Calculated properties

monoclinic MgZnCd2S3Se (Cm) / r2SCAN+D4 (remark: doubtful: it includes the strain energy of another functional's geometry) / alloy formation enthalpy from the Cm parent compounds MgCd3S3Se and MgZn3S3Se -0.157 meV per atom